DFT (r2SCAN) predicts that an O atom (bonded to 3 In and 1 Ga; 2.86 Å from the defect) at an O vacancy holding one H (charge -1; as H on metal; the missing O was bonded to 3 In and 1 Ga; nearest metals In at 1.6 Å, In at 1.7 Å, In at 2.5 Å, In at 3.3 Å and In at 3.4 Å) in amorphous mixed oxide of indium, gallium and zinc in the atomic proportions 4:1:1 (remark: such values missed their lab check; a learned potential made the glass; it may ionize in a larger cell; metals trap two of the electrons, and in HSE06 such forms are almost never as stable as charge +1) has a nuclear quadrupole coupling constant C_Q of ¹⁷O of 2.29 MHz and an asymmetry parameter η of the electric field gradient tensor of 0.34.
harmonic transition-state theory on RPBE//rev-vdW-DF2 predicts that the reaction Mo((CH3)3CN)2(N(CH3)2)* → Mo((CH3)3CN)2* + N(CH3)2* on Si-terminated hexagonal MoSi2(10-11) has a log10 k_fwd (s⁻¹) at 200 °C of 9.6, a log10 k_fwd (s⁻¹) at 300 °C of 10.2, a log10 k_fwd (s⁻¹) at 400 °C of 10.6 and a log10 of the site-normalized backward rate constant in s⁻¹ at unit coverages, 300 °C of 8.6.
B3LYP-D4/C-PCM gives the aqueous cleavage of the Si-N bond of Si(NH2)3-NH2 (a cluster model of silicon nitride) by F⁻ (3 further explicit waters, etchant at 1 mol/L, associative path) (remark: this method missed its lab check; ωB97M-V's Si-N barriers are far below those from measured etch rates) a ΔG(lower → upper point) at T = 25 °C using the barrier-determining pair from ωB97M-V of 83.3 kJ mol⁻¹.
r²SCAN+rVV10 gives an Al atom (bonded to 3 Cl, and to 2 O of the surface) of intact adsorbed AlCl3 on hydroxylated monoclinic HfO2(-111), with 2.3 terminal OH and 2.3 bridging OH per nm² (coverage 0.76 per nm²) a minimum Al–Cl bond length of 2.18 angstrom, a longest Al–Cl bond length of 2.25 angstrom, a length of the shortest bond from aluminum to surface oxygen of 1.81 angstrom, a longest Al–O(surf) bond length of 1.94 angstrom and a vertical distance above the highest heavy atom of the adsorbate-free surface of 0.8 angstrom.
ωB97M-V//ωB97X-D3(BJ) predicts that the gas-phase dissociative ionization e⁻ + Cr(PF3) → Cr + PF3⁺ + 2 e⁻ (remark: not checked against measurements) has a thermochemical threshold at 0 K of 11.38 eV.
harmonic transition-state theory on optB88-vdW//rev-vdW-DF2 predicts that the reaction Mo((CH3)3CN)2(N(CH3)2)2* → Mo((CH3)3CN)(N(CH3)2)2* + (CH3)3CN* on Mo(110) precovered with 3.4 C2H5 per nm² (simulation cell of 1.75 nm² in the surface plane) (remark: the same calculation in rev-vdW-DF2 missed its lab check on clean surfaces' barriers; the layer rearranges into a higher form than its reference, and a lower one may exist; may be too fast, as any rise to the separated fragments isn't counted) has a log10 k_fwd (s⁻¹) at 200 °C of 6.5, a log10 k_fwd (s⁻¹) at 300 °C of 7.8 and a log10 k_fwd (s⁻¹) at 400 °C of 8.6.
RPBE on r²SCAN geometries predicts that the recoil ejection of N from the surface of bare (100)-oriented TiN surface (outermost N atom with 5 N-Ti bonds to the surface, recoil along the outward surface normal, 0.71 nm² cell, 0 K) (remark: not checked against measurements) has an energy cost of removing a neutral nitrogen atom with all atomic positions fixed of 7.87 eV.
DFT (r2SCAN) gives a complex of substitutional Pt and an interstitial Na atom in c-Si (spin magnetic moments of 1 and 0 μB in charge states 0 and -1, respectively) (remark: the spin is unsure; such barriers missed their lab check, and real ones can be far lower) a classical activation energy for electron capture at charge 0, from the CC diagram of 0.00 eV, a Marcus barrier for electron capture in charge state 0 of 0.00 eV and a hole capture barrier from Marcus theory (initial charge state -1) of 0.79 eV.
LC-ωPBE-D3(BJ)/SMD//B3LYP-D4 predicts that HF2⁻-mediated Si–O bond scission in the SiO2 model cluster Si(OH)3-OSiH3 in water (microsolvated by 4 extra waters, 1 mol/L etchant, associative route) (remark: this method missed its lab check; the change with temperature is unreliable) has a lg(k/s⁻¹) per bond from Eyring theory at 80 °C and c(etchant) = 1 mol/L of 2.6.
rev-vdW-DF2//r²SCAN+rVV10 predicts that the etch step *NbOF + *F → NbOF2(g) (the Nb is an adatom, and takes F from the terrace) on Nb(110) with its terrace covered by 7.3 F per nm² (lateral cell area of 1.23 nm²) (remark: not checked against measurements) has an energy of reaction to the adsorbed products, desorption energy not included of 0.41 eV.
r²SCAN+rVV10 predicts that an M-phase (P21/c) ZrO2 (-101) film with 10 layers of metal ions and vacuum on both sides (pristine surface) (remark: not checked against measurements; the k-mesh can miss a band edge) has a mean IE of the two faces of 6.66 eV, an electron affinity χ (two-surface average) of 2.38 eV and a calculated band gap (counting any surface states) of 4.27 eV.
hybrid DFT (HSE06) predicts that silicon-doped wurtzite Al0.67Sc0.33N (6.25% of the cation sites) with 2.08% compensating cation vacancies (stress-free, Al28Sc16Si3N48 SQS supercell, one configuration) has a longitudinal sound velocity v33^D of 8.67 km s⁻¹.
r²SCAN+rVV10 predicts that Ti(OiPr)4 adsorbed on a free monolayer of MoS2, with one top S in 16 missing (associative (non-dissociative) adsorption at 0.72 nm⁻²) (remark: not checked against measurements) has an adsorption energy E_ads (negative = exothermic) of -1.07 eV.
B2GP-PLYP-D3(BJ)//ωB97X-D3(BJ) predicts that the gas-phase dissociative ionization e⁻ + SiHFBr → SiFBr + H⁺ + 2 e⁻ (remark: not checked against measurements) has a thermochemical threshold at 0 K of 15.47 eV.
hybrid DFT (HSE06) gives an O vacancy–Cl complex near the amorphous Al2O3/bixbyite In2O3(001) interface (0.1 Å from interface 1 on the amorphous Al2O3 side) (remark: one site in one model) a M_tot (spin) for charge state +1 of 0.00 Bohr magnetons, a shortest bond length of the Cl atom, to Al, charge state +1 of 2.23 angstrom and an IAO partial charge on Cl (charge state +1) of -0.06 e.
scalar-relativistic r²SCAN gives a neutral Kr atom interacting with a neutral Zr atom in vacuum (spin-polarized (unrestricted), lowest state found) (remark: spin-contaminated, so the true ground state's may differ) a net number of unpaired spins at a separation of 1.3 Å of 0.00, a net number of unpaired spins at a separation of 1.4 Å of 0.00, a net number of unpaired spins at a separation of 1.5 Å of 0.00, a net number of unpaired spins at a separation of 1.6 Å of 0.00, a net number of unpaired spins at a separation of 1.8 Å of 2 and a net number of unpaired spins at a separation of 2 Å of 2.